Compound & Space group & Case & Theory & Remark & Result \\
\hline
a-SiO$_2$ surface at a coverage of 4.1 OH/nm² & - & band of the antisymmetric C-H stretch of CH3 bonded to N (the lower in wavenumber of 2 such; 2 modes per cell) at the reacting site before the step O-H* + (O)2Hf(C5H5)(NMe2)* → (O)3Hf(C5H5)* + HNMe2 (earlier: HfCp(NMe2)3 binds at O-H and loses NMe2 as HNMe2, then the grafted group loses NMe2 as HNMe2 to another O-H), 1.5 nm² per periodic cell & PBEsol & such values missed their lab check in r2SCAN+rVV10; one small patch, and a learned potential made the glass & ω$_{harm}$ (intensity-weighted mean) 2936 cm^-1 \\
hafnium(IV) oxide & Pca2$_1$, #29 & nitrogen–nitrogen complex (N$_\text{O}$–N$_\text{O}$), charge +3, at a 3-fold site of O and a 4-fold site of O, C1 symmetry, local vibrational mode: the only one, mainly a stretch of N-N & RPBE at r2SCAN's lattice & its lab check passed, but had no case like this & harmonic vibrational wavenumber 1844 cm^-1 \\
β-Si3N4(0001) with 6.0 NH2 and 6.0 NH per nm² & - & band of the N-H stretch of NH bonded to two Si (one mode per cell) at the reacting site before the step N-HfCl(NH2)2* + NH3 → N-Hf(NH2)3* + HCl (earlier: HfCl4 binds at N-H and loses Cl as HCl, then NH3 replaces the grafted group's Cl with NH2, releasing HCl (twice)), 1.5 nm² cell & PBEsol & such values missed their lab check in r2SCAN+rVV10 & ω$_{harm}$ 3309 cm^-1 \\
bare Ru(0001) surface & - & band of the skeletal bend at N bonded to two C and two Ru (mixed with the antisymmetric Ru-N stretch of N bonded to two C and two Ru; skeletal bend at Ru bonded to N and 9 Ru; the lower in wavenumber of 2 such; one mode per cell) at the reacting site before the step SiMe3* → SiMe2* + Me* (earlier: SiMe3(NMe2) dissociates at its bond to NMe2), 1.0 nm² per periodic cell & PBEsol & such values missed their lab check in r2SCAN+rVV10 & ω$_{harm}$ 401 cm^-1 \\